DFT results

Crystal; Space group; System; Theory; Remark; ΔE_sub [eV]
Ca2CuO3; Immm; Na substituting for Ca, 1 in 10; vdW-DF-C09; doubtful: it includes the strain energy of another functional's geometry; 3.44